At the PBE0@PBE level, MoSTe in R3m, No. 160 shows a theoretical E$_{gap}$ of 1.34 eV.